Simulation summary

## Mg2Sn (111) [Fm-3m]/RbHoS2 (0001) [R-3m] stack
r²SCAN+rVV10 with HSE06 band edges results
remark: 4f levels left out
valence band lineup (Mg2Sn measured from RbHoS2): 0.11 eV
conduction band lineup (Mg2Sn measured from RbHoS2): -3.00 eV

## CoF2 (100) [P42/mnm]/LiO (10-12) [P63/mmc] stack
r²SCAN+rVV10 with HSE06 band edges results
valence band lineup (CoF2 measured from LiO): 0.18 eV
conduction band lineup (CoF2 measured from LiO): 0.79 eV